Calculated properties

Crystal  Case  Theory  Remark  E_B(Zn 2p) − ⟨E_B(Zn 2p, defect-free film)⟩ [eV]
a-InGaZnO4  Zn atom (with a share of the trapped electrons; neighbours O at 1.94, 2.00 and 2.36 Å; nearest metal Ga at 2.42 Å; 1.54 Å from the defect) at an O vacancy (charge 0; the missing O was bonded to 1 Ga and 3 Zn; nearest metals Ga at 1.5 Å, Zn at 1.5 Å, Zn at 2.6 Å, Zn at 2.7 Å and Ga at 3.6 Å)  r2SCAN ΔSCF  not checked against measurements; a learned potential made the glass  0.45